According to HSE06 ΔSCF on r2SCAN geometries, an In atom (neighbours O at 2.15, 2.18, 2.18, 2.26 and 2.30 Å; H at 1.89 Å; nearest metal Ga at 3.02 Å; 1.89 Å from the defect) at interstitial H (charge -1; as H on metal; nearest metals In at 1.9 Å, In at 1.9 Å, Ga at 2.8 Å, Ga at 2.8 Å and Zn at 3.2 Å) in amorphous InGaZnO4 (remark: not checked against measurements; a learned potential made the glass; usually not the lowest form at this charge; includes a lasting rearrangement of the glass; without the cell's charged background, about 0.2 eV higher per unit of positive charge) has a core-level In 3d binding-energy shift (relative to its element's mean in the defect-free film) of 0.03 eV.